Simulation summary

amorphous gallium zinc oxide with an atomic Ga:Zn ratio of 1:5, Zn atom (neighbours O at 1.90, 1.93, 2.01 and 2.11 Å; nearest metal Zn at 2.87 Å; 5.01 Å from the defect) at an O vacancy (charge +1; the missing O was bonded to 1 Ga and 3 Zn; nearest metals Ga at 1.8 Å, Zn at 2.3 Å, Zn at 2.3 Å, Zn at 2.4 Å and Zn at 3.5 Å) by LAK on r²SCAN geometries (remark: not checked against measurements; a learned potential made the glass; the isotropic part lacks core polarization; this form is never the stable one in HSE06) → isotropic ⁶⁷Zn hyperfine coupling constant 12.1 MHz, smallest-magnitude principal component of the zinc-67 hyperfine interaction 11.1 MHz, principal ⁶⁷Zn hyperfine coupling constant of intermediate magnitude 11.4 MHz, ⁶⁷Zn hyperfine coupling A$_{zz}$ (largest-magnitude principal value) 13.9 MHz
amorphous gallium zinc oxide with an atomic Ga:Zn ratio of 1:2, Zn atom (neighbours O at 1.92, 1.95, 2.04 and 2.10 Å; nearest metal Zn at 2.86 Å; 4.84 Å from the defect) at an O vacancy (charge +1; the missing O was bonded to 1 Ga and 2 Zn; nearest metals Zn at 1.6 Å, Ga at 1.8 Å, Zn at 2.4 Å, Ga at 3.2 Å and Zn at 3.4 Å) by r²SCAN (remark: not checked against measurements; a learned potential made the glass; the isotropic part lacks core polarization; this form is never the stable one in HSE06) → isotropic ⁶⁷Zn hyperfine coupling constant 4.2 MHz, smallest-magnitude principal component of the zinc-67 hyperfine interaction 3.1 MHz, principal ⁶⁷Zn hyperfine coupling constant of intermediate magnitude 3.8 MHz, ⁶⁷Zn hyperfine coupling A$_{zz}$ (largest-magnitude principal value) 5.8 MHz
amorphous gallium zinc oxide with an atomic Ga:Zn ratio of 1:1, Zn atom (neighbours O at 1.88, 1.96 and 2.08 Å; nearest metal Ga at 2.58 Å; 2.09 Å from the defect) at an O vacancy (charge +1; the missing O was bonded to 2 Ga and 1 Zn; nearest metals Ga at 1.5 Å, Ga at 2.0 Å, Zn at 2.1 Å, Ga at 3.3 Å and Ga at 3.4 Å) by LAK on r²SCAN geometries (remark: not checked against measurements; a learned potential made the glass; the isotropic part lacks core polarization; this form is never the stable one in HSE06) → isotropic ⁶⁷Zn hyperfine coupling constant 207 MHz, smallest-magnitude principal component of the zinc-67 hyperfine interaction 192 MHz, principal ⁶⁷Zn hyperfine coupling constant of intermediate magnitude 196 MHz, ⁶⁷Zn hyperfine coupling A$_{zz}$ (largest-magnitude principal value) 233 MHz
amorphous oxide with a metal composition of In:Ga:Zn = 1:4:1, Zn atom (neighbours O at 1.91, 1.96 and 1.96 Å; nearest metal Ga at 2.61 Å; 4.74 Å from the defect) at an O vacancy holding one H (charge 0; as H on metal; the missing O was bonded to 1 In, 1 Ga and 2 Zn; nearest metals Zn at 1.7 Å, Zn at 1.9 Å, Ga at 2.2 Å, In at 2.4 Å and Ga at 3.5 Å) by HSE06 on r²SCAN geometries (remark: not checked against measurements; a learned potential made the glass; the isotropic part lacks core polarization; this form is never the stable one in HSE06) → isotropic ⁶⁷Zn hyperfine coupling constant 183 MHz, smallest-magnitude principal component of the zinc-67 hyperfine interaction 171 MHz, principal ⁶⁷Zn hyperfine coupling constant of intermediate magnitude 172 MHz, ⁶⁷Zn hyperfine coupling A$_{zz}$ (largest-magnitude principal value) 206 MHz